[transition-state theory on HSE06-D3(BJ)//r2SCAN+rVV10] methylated amorphous SiO2 (a model of SiOCH), with 2.8 Si-CH3 and 1.4 OH per nm², methylsilane adsorbed, 1.45 nm² cell (remark: not checked against measurements; one patch of a glass that a learned potential made; the slab may have a lower form): molecular desorption activation energy from the local Arrhenius slope at 250 °C = 0.41 eV, log10 k_des (k_des in s⁻¹) for desorption of the intact molecule at 150 °C = 10.1, log10 k_des (k_des in s⁻¹) for desorption of the intact molecule at 250 °C = 11.0, log10 k_des (k_des in s⁻¹) for desorption of the intact molecule at 350 °C = 11.6, log10 k_des (k_des in s⁻¹) for desorption of the intact molecule at 450 °C = 12.1